Simulation summary

1. Nb3Au (space group Pm-3n), Sb dopant on a Nb site, 2.08% Sb-doped: HSE06 density of states within about 0.4 eV of the Fermi level 0.850 states/eV per atom
2. RuCoNi2Si8 (space group Fmmm), Al dopant on a Ni site, 1 of 4 replaced: r2SCAN+SOC density of states within about 0.4 eV of the Fermi level 0.201 states/eV per atom
3. LaZnAl2Si (space group I4mm), Hf substituting for La, 1 in 9: r2SCAN+SOC density of states within about 0.4 eV of the Fermi level 0.441 states/eV per atom
4. TaSe2 (space group Cm): r2SCAN+D3(BJ) density of states within about 0.4 eV of the Fermi level 0.535 states/eV per atom